HfNb2O7 in Pa-3 by TPSSh -> theoretical band gap 4.74 eV
Tl₂Ba₃O₅Se in P4/mmm by rMGGAC -> theoretical band gap 0.00 eV
ScYN₂ in P3m1 by M06 -> theoretical band gap 1.63 eV
ZnBe₂Se₃ in Cc, +3.6% biaxial strain parallel to (001) by HSE06 -> theoretical band gap 3.41 eV